Calculated properties

## α-cristobalite SiO₂(101) with a single-silanol density of 4.9 nm⁻², band of the Sn-O stretch of OH bonded to Hf and Sn (one mode per cell) at the reacting site after the step Sn-O-H* + HfCl4 → Sn-O-HfCl3* + HCl (earlier: SnCl4 binds at O-H and loses Cl as HCl, then H2O replaces the grafted group's Cl with OH, releasing HCl (three times)), lateral cell size 1.6 nm²
r²SCAN+rVV10 results
remark: the product may have lower forms
mean length of the bonds involved in the stretch: 2.081 Å
bond-parallel Cartesian force constant k_∥ between the two bonded atoms: 9.1 eV/Å²